First-principles data

formula	space group	system	measured	functional	remark	result
ZrNbCB	#123	-	-	DFT (PBEsol)	-	θ$_{D}$ from elastic constants 674.6 K
TiZrGe2Si2	F222	-	-	r2SCAN+SOC	-	cell volume per atom 16.2 Å³ per atom
MgB2C2	Pnnm	+5.4% shear strain between [010] and [001]	-	r2SCAN meta-GGA	without LO-TO splitting	highest-frequency Γ mode without LO–TO splitting 1166 cm⁻¹
Pt$_{4}$Sn$_{3}$SiS$_{4}$	#1	-	-	OFR2	-	cell volume per atom 18.5 Å³ per atom
KNaAg2C4N4	P2/m	-	-	DFT (PBEsol)	without LO-TO splitting	highest-frequency Γ mode without LO–TO splitting 2176 cm⁻¹
Li$_{2}$InAlSe$_{2}$S$_{2}$	#5	-	-	HSE06 hybrid DFT	-	cell volume per atom 22.6 Å³ per atom
BaMn$_{2}$Bi$_{2}$O	#123	-	-	DFT-LDA	-	net magnetization 0.00 μ_B/atom
MgCdSeS	P1	-	-	SCAN+rVV10	-	electron band mass 0.19 m0
CdAlAsS	#160	-	-	DFT-LDA	-	calculated smallest direct gap 1.190 eV
Na3LiB2F10	C2/m	-	-	HSE06 hybrid DFT	doubtful: it includes the strain energy of another functional's geometry	mixing energy relative to Li$_{2}$BF$_{5}$ and Na$_{2}$BF$_{5}$ in the I41/amd structure -2.610 meV/atom
MnRu2Bi	Fm-3m	-	-	HISS	-	cell volume per atom 15.7 Å³ per atom
In$_{2}$Al$_{2}$As$_{3}$Sb	#160	+3% uniaxial deformation along [1$\bar{1}$00]	-	LAK	doubtful: the gap is so narrow that the bands may be crossed or inverted	calculated smallest direct gap 0.060 eV
HfSn$_{2}$S$_{3}$Se$_{3}$	#146	-	-	rVV10	-	formation enthalpy -0.70 eV atom⁻¹
Pb4S2SeTe	P4mm	-	-	DFT (PBEsol)	-	calculated band gap 0.27 eV
Cu$_{2}$Co$_{2}$PtNi	#123	-	-	SevenNet-l3i5 (machine-learned potential)	-	lowest ω$_{opt}$(Γ) (< 0 if imaginary) 76.37 cm⁻¹
CaAl$_{2}$C$_{2}$	#164	-	-	HSE06 hybrid DFT	-	calculated smallest direct gap 2.784 eV
AlGeP	#8	-	-	r2SCAN meta-GGA	-	highest Γ-point phonon frequency of the simulation cell 437.6 cm⁻¹
CsInTe$_{2}$	#119	-	-	WC	without LO-TO splitting	highest-frequency Γ mode without LO–TO splitting 184 cm⁻¹
In$_{4}$AlNSb$_{4}$	#160	-	-	HSEsol	-	cell volume per atom 29.1 Å³ per atom
Ni$_{4}$MgSb	#12	-	-	r2SCAN+rVV10	-	cell volume per atom 12.7 Å³ per atom
Cu$_{2}$FeSiS$_{4}$	#121	-	Cu2FeSiS4 (orthorhombic, Pmn21): density = 3.85 g/cm³ (calculated from X-ray cell)	r2SCAN meta-GGA	not the ground state	crystal density 3.948 g/cm³; mean nearest-neighbour distance 2.209 Å; lattice parameter along the a axis 5.264 Å; cell length c 10.30 Å; mean distance d$_{avg}$ of the 4 nearest atoms from the Fe site 2.340 Å
D022 NbGa$_{3}$	-	-	-	DFT-LDA	-	electronic DOS in a window of about ±0.4 eV centered on the Fermi energy 0.204 states/eV per atom
BaCo$_{2}$Sn$_{2}$	#139	-	-	HSE06 hybrid DFT	doubtful: the cell isn't fully relaxed	net magnetization 0.92 μ_B/atom
CsGaSbH	#156	-	-	SevenNet-l3i5+D3(BJ) (machine-learned potential)	-	formation enthalpy -0.35 eV atom⁻¹